Computed values

| Crystal | Symmetry | Case | Method | Result |
|---|---|---|---|---|
| Zn2Mg2Sr | I4/mmm, No. 139 | - | HSE06 | lowest optical phonon at the zone centre (negative if imaginary) 96.49 cm⁻¹ |
| Sn5SiC4 | R3m, No. 160 | pressure: 8 GPa | r2SCAN+rVV10 | volume 16 Å³ per atom |
| Rh5Pd3Mo | Imm2, No. 44 | - | r2SCAN | volume 14 Å³ per atom |
| Ni5Pt3 | I-4m2, No. 119 | lattice fixed to that of Pt3Pd5 | PBEsol | density of states within about 0.2 eV of the Fermi level 1.757 states/eV per atom; spin polarisation near the Fermi level -79.26 %; largest spin moment on one atom 0.845 μB |